First-principles data

Formula  Space group  Case  Method  Remark  Surface energy [J/m²]
trigonal Sn2TaTi3  #164  (10-10) facet, 16.1 Å film  PBEsol  -  1.87
orthorhombic NbO4V  #60  (010) facet, 5.7 Å film  r2SCAN  -  1.01
rhombohedral lutetium(III) telluride  #148  (11-20) facet, 3.7 Å film  optB88-vdW  doubtful: it includes the strain energy of another functional's geometry  0.74
orthorhombic Ag2CuSn  #59  (100) facet, 9.2 Å film  PET-OMat-S (machine-learned potential)  -  0.65
tetragonal PdTi4  #139  (001) facet, 8.5 Å film  PET-OMAD-S (machine-learned potential)  -  1.48
TaNiCu  P-6m2  (11-20) surface, 10.3 Å film  EAM (force field)  -  1.75
BaAuGe2  Cmcm  (001) surface, 6.7 Å film  r2SCAN  -  0.81
La2Ni2Ga  P4/mbm  (100) surface, 3.6 Å film  LDA  doubtful: it includes the strain energy of another functional's geometry  1.25
orthorhombic GeMnNi  #62  (001) facet, 10.5 Å film  r2SCAN  -  1.71
orthorhombic GeNi2SiTa2  #26  (010) facet, 7.1 Å film  SevenNet-0 (machine-learned potential)  -  1.96
Sr2Ca2In2N  I41/amd  (110) surface, 7.3 Å film  PBEsol  -  0.79
tetragonal IrW  #123  (110) facet, 9.7 Å film  r2SCAN  -  3.71